First-principles data

When Hf substituting for Y in MgYAg6 (C2/m) (1 in 4) is calculated with HSE, the density of electronic states g(E) within roughly 0.4 eV on either side of the Fermi level is 0.310 states/eV per atom.
We ran MACE-MPA-0 (machine-learned potential) on GeN₄Si₂ (P2₁/m) and found that its formation energy is -0.81 eV atom⁻¹.
We ran HSE on a (001)-oriented IrRh₂ surface (I4₁/amd) (11.4-Å-thick slab) (remark: doubtful: it includes the strain energy of another functional's geometry) and found that its specific surface energy is 3.12 J m-2.
We ran r²SCAN0 on Mg3Cd4S4Se3 (P1) and found that its calculated widest gap in the density of states around EF is 3.393 eV and its calculated energy gap between occupied and unoccupied states is 3.393 eV.
We ran vdW-DF2 on AsLa₂O₂PPd₂ (P4mm) and found that its density of electronic states g(E) within roughly 0.4 eV on either side of the Fermi level is 0.421 states/eV per atom.
When CoFe₂Mn (Pmm2) is calculated with HSE, the net spin moment is 2.82 μ_B/atom.
We ran HSE on a (101̄0)-oriented CaCuSn surface (P6̄2m) (12.7-Å-thick slab) (remark: doubtful: it includes the strain energy of another functional's geometry) and found that its specific surface energy is 0.89 J m-2.
When the neutral C interstitial in Ca₂Ni₄P₃Zn (P4̄m2) (30-atom supercell, referenced to the pure elements) is calculated with HSE (remark: doubtful: it includes the strain energy of another functional's geometry), the defect formation energy is 2.19 eV.
We ran r²SCAN on a neutral Ag vacancy in Ag₄PdSr (F4̄3m) (cell size N_atoms = 24) and found that its density of electronic states g(E) within roughly 0.4 eV on either side of the Fermi level is 0.293 states/eV per atom.
We ran BEEF-vdW on AlCOY (P6₃mc) (remark: doubtful: it includes the strain energy of another functional's geometry) and found that its formation energy is -1.72 eV atom⁻¹.
We ran HSE on Ga₂Se₃ (I4₁md) and found that its calculated widest gap in the density of states around EF is 2.763 eV and its calculated energy gap between occupied and unoccupied states is 2.763 eV. When Ga2Se3 (β, Cc) is measured, the band gap is 2.04 eV (77 K, indirect, electroabsorption).
When Hg₃Se₂Te₃Zn₂ (Cm) is calculated with GGA-PBEsol, the calculated VBM–CBM gap is 0.00 eV.
We ran MACE-MPA-0 (machine-learned potential) on Pb substituting for Si in alpha-quartz SiO2 (P3221) (1 in 9) and found that its substitutional energy is 7.58 eV.
When Ba replacing La in Al₆IrLa (P4/mmm) (1/4 substitution) is calculated with HISS, the density of electronic states g(E) within roughly 0.4 eV on either side of the Fermi level is 0.260 states/eV per atom.
When a neutral Hg-on-Si antisite in HgLi₂Se₄Si (I4̄2m) (cell size N_atoms = 32) is calculated with r²SCAN, the avg. 1NN radial relaxation around the defect (+ outward, − inward) is 0.309 angstrom and the largest displacement of a host atom is 0.355 angstrom.
When a (010)-oriented AuCdCs₂O surface (P2₁/m) (7.3-Å-thick slab) is calculated with HSE (remark: doubtful: it includes the strain energy of another functional's geometry), the specific surface energy is 0.22 J m-2.
We ran r²SCAN on a sheet of W2MoS4Te2 (remark: doubtful) and found that its conduction band minimum below the vacuum level is 3.39 eV.
When a (110) thin film of Cu₂LaSbSn (~9 Å thick ({100} of the parent tetragonal lattice), outermost Cu replaced by Zn) is calculated with BLYP, the work function φ is 3.24 eV.
We ran MACE-MPA-0 (machine-learned potential) on Pt₅Sn (C2/m) and found that its formation energy is -0.22 eV atom⁻¹.
When a (110)-oriented O₃PbRb₂ surface (Pnma) (7.9-Å-thick slab) is calculated with MACE-MPA-0+D3(BJ) (machine-learned potential), the specific surface energy is 0.56 J m-2.
When the (10-10) surface of RhAl2 (P-62m) (6.1 Å film) is calculated with HSE (remark: doubtful: it includes the strain energy of another functional's geometry), the specific surface energy is 1.85 J m-2.
When Li replacing Pd (next to 3 La and 6 Zn) in La₃Pd₄Zn₄ (C2/m) (1/12 substitution) is calculated with HSE (remark: doubtful: it includes the strain energy of another functional's geometry), the substitutional energy is 1.77 eV.
We ran r²SCAN on a neutral Sr vacancy (site 2 of 2) in Sr8BiSb5 (I-4) (28-atom cell) and found that its density of electronic states g(E) within roughly 0.4 eV on either side of the Fermi level is 0.784 states/eV per atom.
We ran r²SCAN on Co substituting for Ir in Fe2Ir4GaAl (P4/mmm) (1 in 16) and found that its density of electronic states g(E) within roughly 0.4 eV on either side of the Fermi level is 0.570 states/eV per atom, its electron spin polarization in an energy window around EF is -51.08 %, its net magnetic moment of the simulation cell (spin only) is 37.36 μB and its maximum atom-resolved spin moment is 3.430 μB.